First-principles data

We ran r2SCAN on NiAl5(100) (space group C2/m) (6.7 Å thick layer) and found that its DOS near E_F (about ±0.2 eV) is 0.459 states/eV per atom.

We ran r2SCAN on Pd5CdSe (space group P4/mmm) and found that its DOS near E_F (about ±0.4 eV) is 0.355 states/eV per atom.

We ran PET-OMat-S (machine-learned potential) on Ti3W3Al2C4 (space group P-3m1) and found that its bulk modulus B_0 is 186 GPa.

We ran MACE-MPA-0 (machine-learned potential) on the neutral O self-interstitial (O_i) in BaTiO3 (space group Pm) (referenced to the elemental phases, 30 atoms per supercell, biaxial ε_∥ = -1% in (001)) and found that its E_f is 1.56 eV.

We ran HSE06@PBE on N at the O position (N_O) (site 2 of 4) in GeSi3O8 (space group C2) (12.5% N doping) and found that its computed HOMO-LUMO gap is 3.060 eV, its net spin magnetic moment per cell is 1 μ_B and its max. atomic spin moment m_s is 0.296 μ_B.

When neutral antisite Nb on the Ta sublattice (Nb_Ta) in TiTaNbC3 (space group P2/m) (24-site supercell) is calculated with optB88-vdW, the DOS near E_F (about ±0.4 eV) is 0.332 states/eV per atom.

When SnGe2SiO8 (space group Pm) is calculated with PBE, the conduction-band effective mass is 0.25 m_0.

We ran PBE+D3 on rhombohedral CsGeBr3(11-20) (16.0 Å thick layer) and found that its conduction band minimum below the vacuum level is 3.51 eV.

We ran PBEsol on a neutral vacancy on the Ge sublattice (V_Ge) in stannite Cu2ZnGeS4 (32-site supercell) and found that its average outward relaxation of the first-neighbor shell around the defect is -0.143 Å and its maximum host-atom displacement is 0.191 Å.

We ran PET-OMat-S (machine-learned potential) on Cl at the Se position (Cl_Se) in VSe2 (space group P-3m1) (1 in every 18 substituted) (remark: doubtful: it includes the strain energy of another functional's geometry) and found that its ΔE_sub is -1.03 eV.

We ran HSE06 on the (0001) surface of Ni2O3 (space group R-3c) (4.4 Å film) and found that its net magnetic moment μ is 0.40 μB per atom.

We ran PBE on dhcp K(10-10) (8.2 Å thick layer) and found that its vacuum work function is 2.41 eV. In the lab, K (bcc, Im-3m) shows a work function of 2.24 eV.

When MgSiO3 (space group R3c) is calculated with PBE, the lattice constant a is 4.877 Å, the cell length c is 12.57 Å, the density is 3.863 g cm⁻³, the nearest-neighbor distance averaged over all atoms is 1.820 Å and the minimum interatomic distance is 1.771 Å. In experiments on MgSiO3 (orthopyroxene, Pbca), the density is 3.204 g/cm³.

When the (100) surface of AgInCuSn (space group Pmn21) (6.2 Å film) is calculated with LDA (remark: doubtful), the DOS near E_F (about ±0.2 eV) is 0.448 states/eV per atom.

We ran PBE on Sc2Al (space group P63/mmc) and found that its E_f is -0.35 eV/atom.

When Bi at the Mg position (Bi_Mg) in MgSc2Se4 (space group I41/amd) (1 in every 4 substituted) is calculated with LAK (remark: doubtful: it includes the strain energy of another functional's geometry), the ΔE_sub is 3.91 eV.